Calculated properties

At the WC level, D023 zirconium trialuminide (at 7.5 GPa) shows a density of states within about 0.2 eV of the Fermi level of 0.261 states/eV per atom.
At the r²SCAN level, tungsten phosphide (No. 194) shows a density of states within about 0.2 eV of the Fermi level of 0.357 states/eV per atom, a mean Fermi velocity of 7.132 10⁵ m/s and an energy relative to the WC type structure of 78.45 meV/atom.
At the GGA-PBE level, Ca₅ZnO₆ (No. 187) ((0001) plane strained biaxially by -1.5%) shows an energy relative to the unstrained cell of 4.392 meV/atom and a mean in-plane stress, positive in tension of -2.811 GPa.
According to r²SCAN, Ce3Tl (Pm-3m) has a density of states within about 0.2 eV of the Fermi level of 1.657 states/eV per atom, a mean Fermi velocity of 1.012 10⁵ m/s, a spin polarisation near the Fermi level of 67.31 % and a largest spin moment on one atom of 1.276 μB.
At the MACE-MPA-0 (machine-learned potential) level, MgZnO₂ (No. 216) shows an energy relative to the P-4m2 order of 3.267 meV/atom.
According to GGA-PBEsol, copper gallium oxide (No. 160) ((0001) plane strained biaxially by +3%) has a strain normal to the (0001) plane of -3.201 %.
According to PBE+D3(BJ), WTiMo₂Se₈ (No. 6) has a density of states within about 0.4 eV of the Fermi level of 0.421 states/eV per atom.
According to EAM (force field), PdNi₆Al (No. 123) ((001) plane strained biaxially by -1.6%) has a volume of 11.9 Å³/atom.
At the GFN1-xTB (tight binding) level, Al₈P₃As₅ (No. 3) shows a lowest optical phonon at the zone centre (negative if imaginary) of 69.18 cm⁻¹.
According to PBE+D3, Ga₄PAs₂Sb (No. 121) has a formation energy of -0.31 eV/atom.
At the r²SCAN level, Mg₂STe (No. 8) shows a formation energy of -1.30 eV/atom.
At the r²SCAN level, lithium fluoride (at 2.5 GPa) shows a melting point of 1455 K. When LiF (rocksalt, Fm-3m) at ambient pressure is measured, the melting point is 842 °C.